1. half-Heusler MnIrSb, neutral Sb interstitial (Sb_i), 24-atom supercell: DFT (PBEsol) greatest distance moved by any host atom 2.505 Å
2. In4Sb3As (space group P-43m, no. 215), neutral antisite As on the In sublattice (As_In), 32-atom supercell: DFT (PBE) computed HOMO-LUMO energy gap ΔE_HL 0.000 eV
3. Al3CuTi (11-20) surface (space group P3m1, no. 156), 8.3 Å thick layer: MACE-MPA-0 (machine-learned potential) surface energy γ 1.22 J/m²
4. TiSrLiH6 (space group F-43m, no. 216), substitutional Sn on the Ti site (Sn_Ti), 1 out of 4: DFT (PBEsol) substitutional energy 0.48 eV
5. Mo6C5 (space group C2/m, no. 12): SevenNet-l3i5 (machine-learned potential) bulk elastic modulus 251 GPa
6. TiSnO4 (110) surface (space group I41md, no. 109), 4.7 Å thick layer: rVV10 conduction band minimum below the vacuum level 5.76 eV
7. CrZrHfN3 (space group P3m1, no. 156), neutral antisite Cr on the Zr sublattice (Cr_Zr), 36-atom supercell, referenced to the pure elements: DFT (r2SCAN) (remark: doubtful: it includes the strain energy of another functional's geometry) formation energy E_f 2.55 eV
8. Nb4Ta4SiCN4 (space group C222, no. 21): DFT (PBEsol) E_f -0.70 eV atom⁻¹
9. Hf2TeSe3 (space group P-3m1, no. 164), 2D slab, thickness 1 layer: DFT-LDA (remark: doubtful) DOS near E_F (about ±0.2 eV) 0.118 states/eV per atom
10. wurtzite ZnSe (10-10) surface, 3.4 Å thick layer: HSE06@PBE conduction band minimum below the vacuum level 3.10 eV [lab value: ZnSe (cubic, F-43m): electron affinity 4.09 eV]
11. Fe4SrBaP3Br3 (space group Amm2, no. 38): DFT-LDA (remark: doubtful: it includes the strain energy of another functional's geometry) E_f -0.71 eV atom⁻¹
12. Bi2ScSbTe6 (space group Cm, no. 8): PBE+D3(BJ) (remark: doubtful: differences from other cells or methods may come from unequal k-meshes, smearings or other settings) hole eff. mass (directional harmonic avg.) 0.687 m_e
13. NiPt3Si4 (space group Pm, no. 6), substitutional Al on the Si site (Al_Si) (next to 2 Ni and 4 Pt), 1 out of 16: DFT (r2SCAN) (remark: doubtful: it includes the strain energy of another functional's geometry) substitutional energy -0.86 eV
14. Li4PH (space group I41/a, no. 88): MS2 computed E_gap 1.52 eV
15. In6Au4Rb (space group P-6m2, no. 187), substitutional Cu on the Au site (Cu_Au) (9-fold site), Cu doping level: 25%: WC DOS near E_F (about ±0.4 eV) 0.342 states/eV per atom
16. GaAlIn4P4As2 (space group P2, no. 3), neutral antisite Ga on the In sublattice (Ga_In) (site 1 of 2), 24-atom supercell, referenced to the pure elements: PET-OMat-S (machine-learned potential) formation energy E_f -0.24 eV